ZnBr⁺ formation from gas-phase ZnFBr (e⁻ + ZnFBr → ZnBr⁺ + F + 2e⁻); B2GP-PLYP-D3(BJ)//ωB97X-D3(BJ) (remark: not checked against measurements); thermochemical reaction threshold ΔE(0 K) 13.76 eV